{"formula": "initially bare InP(110), after adsorbing 10.9 I per nm²", "case": "removal of one surface atom as InI(g), 1.47 nm² cell", "xc": "HSE06//r2SCAN+rVV10", "remark": "not checked against measurements; a rebuilt layer, which a real surface needn't reach; an upper bound", "minimum removal energy over the sites sampled, any ligands coming from the surface [eV]": 1.47}
{"formula": "Ge(100)-(2×1), with one H on each dimer atom, after replacing 3.1 H per nm² by Br", "case": "removal of one surface atom as GeBr(g), 1.28 nm² cell", "xc": "rev-vdW-DF2//r2SCAN+rVV10", "remark": "not checked against measurements; an upper bound", "minimum removal energy over the sites sampled, any ligands coming from the surface [eV]": 4.39}
{"formula": "rearranged fluorinated (0001) surface of hexagonal La2O3, with F, after O → 2 F exchange at 3.3 O per nm²", "case": "removal of one surface atom as LaF3(g), 1.20 nm² cell", "xc": "HSE06//r2SCAN+rVV10", "remark": "not checked against measurements; a rebuilt layer, which a real surface needn't reach; an upper bound; the slab may be too thin", "minimum removal energy over the sites sampled, any ligands coming from the surface [eV]": 3.91}
{"formula": "hydroxylated α-Al2O3(1-102), with 4.1 terminal OH and 4.1 bridging OH per nm², after adsorbing 6.6 HF per nm²", "case": "removal of one surface atom as AlF3(g), 1.22 nm² cell", "xc": "RPBE//r2SCAN+rVV10", "remark": "not checked against measurements; a rebuilt layer, which a real surface needn't reach; an upper bound; the starting surface has a lower form", "minimum removal energy over the sites sampled, any ligands coming from the surface [eV]": 3.60}
{"formula": "rearranged form of amorphous SiO2 with OH, after adsorbing 0.7 HCl per nm²", "case": "removal of one surface atom as H2O(g), 1.45 nm² cell", "xc": "rev-vdW-DF2//r2SCAN+rVV10", "remark": "not checked against measurements; a rebuilt layer, which a real surface needn't reach; an upper bound; one patch of a glass that a learned potential made", "minimum removal energy over the sites sampled, any ligands coming from the surface [eV]": 0.99}
{"formula": "surface obtained by adsorbing 9.3 HBr per nm² on the bare (111) face of bixbyite-structured Y2O3", "case": "removal of one surface atom as H2O(g), 1.94 nm² cell", "xc": "HSE06//r2SCAN+rVV10", "remark": "not checked against measurements; a rebuilt layer, which a real surface needn't reach; an upper bound", "minimum removal energy over the sites sampled, any ligands coming from the surface [eV]": 0.54}
{"formula": "SrTiO3(001) (tetragonal, SrO-terminated), bare before adsorption of 5.0 HBr per nm²", "case": "removal of one surface atom as SrBr2(g), 1.21 nm² cell", "xc": "r2SCAN+rVV10", "remark": "not checked against measurements; a rebuilt layer, which a real surface needn't reach; an upper bound", "minimum removal energy over the sites sampled, any ligands coming from the surface [eV]": 3.75}
{"formula": "ZrN(100) surface carrying 14.3 adsorbed bromine atoms per nm², with no adsorbates beforehand", "case": "removal of one surface atom as ZrBr4(g), 0.84 nm² cell", "xc": "rev-vdW-DF2//r2SCAN+rVV10", "remark": "not checked against measurements; a rebuilt layer, which a real surface needn't reach; an upper bound; its electronic state is in doubt", "minimum removal energy over the sites sampled, any ligands coming from the surface [eV]": 5.70}